First-principles data

Within harmonic transition-state theory on optB88-vdW//rev-vdW-DF2, SiH₃SiH₂(a) → SiH₃(a) + SiH₂(a) on the ruthenium (0001) surface (remark: the same calculation in rev-vdW-DF2 missed its lab check on barriers; an adsorbate has partly split) is found to have a log10(k1/s⁻¹), forward step, T = 200 °C of 9.7, a log10(k1/s⁻¹), forward step, T = 300 °C of 10.3 and a log10(k1/s⁻¹), forward step, T = 400 °C of 10.6.